formula & case & theory & remark & result \\
\hline
monoclinic (P21/c) Hf0.75Zr0.25O2 with Sr on 3.12% of the cation sites and compensating vacancies on 1.56% of the O sites & stress-free, one quasi-random Hf23Zr8SrO63 cell & r2SCAN+rVV10 & not checked against measurements & pseudocubic short-axis length 5.110 Å; second-longest pseudocubic lattice parameter 5.209 Å; length of the longest pseudocubic cell edge 5.280 Å \\
CFO* → CO* + F* on Rh(211) & - & rev-vdW-DF2 & not checked against measurements & ΔE_r (each adsorbed species calculated separately) -1.15 eV \\
N₂H₄ on Cp-precovered Ru(0001) (1.3 Cp/nm²) & 1.59 nm² cell & rev-vdW-DF2 & - & q_Bader(ads) 0.14 e; ΔΦ_ads -0.68 eV; highest adsorbate normal-mode frequency (harmonic approximation) 3361 cm-1 \\
a free-standing (101) film of 8 cation layers cut from polar orthorhombic (Pca21) HfO2 & polar axis c, with 2 × (F⁻ added on the positive face and O replaced by F on the negative face) per 36 Å² cell & one-shot HSE06 on r2SCAN+rVV10 orbitals and geometries & not checked against measurements; it may have no barrier to the lower form; only metastable; the k-mesh can miss a band edge & ionization potential of the positively poled surface 7.81 eV; ionization energy of the negative polar surface 7.34 eV; electron affinity of the positive polar surface 3.05 eV; electron affinity χ of the negatively poled surface 2.58 eV; computed band gap E_g (counting any surface states) 4.76 eV \\
[Au(H₂O)₄]³⁺ + C₆H₄N₃⁻ ⇌ [Au(C₆H₅N₃)(OH)(H₂O)₂]²⁺ + H₂O in water & ligand, in any protonation state: benzotriazole & PBE0-D3(BJ)/SMD//B3LYP-D4 with 12 explicit outer waters & the same calculation in ωB97M-V/SMD missed its lab check; the method's mean absolute error on like measurements is 2.2 log units & log K for binding at 25 °C 18.6 \\
diamond cubic Si & substitutional Mn (Mn_Si), neutral, 3 unpaired electrons & r²SCAN & rough, as its electronic state depends on the k-points & shortest Mn–Si interatomic distance 2.39 Å; interatomic distance r between Mn and its 2nd–4th closest Si atoms 2.42 Å \\
substitutional P at the Ni site 0.2 Å below the Al/Ni-terminated NiAl(110) surface & P relaxes off the site & RPBE on rescaled rev-vdW-DF2 geometries & the same calculation in rev-vdW-DF2 missed its lab check on pure metals & incorporation energy of P in place of Ni (P supplied by gaseous PH₃ minus 3/2 H₂, removed atom added to the ferromagnetic Ni crystal) 0.54 eV; segregation energy relative to the equivalent site 4.2 Å below the surface (negative if this site is favored) -1.76 eV \\
Ruddlesden-Popper Sr2TiO4 & (001) film clamped to the lattice of SrMoO3, space group Fmm2 & GGA-PBEsol & not checked against measurements; its symmetry isn't settled & computed band gap E_g 1.95 eV \\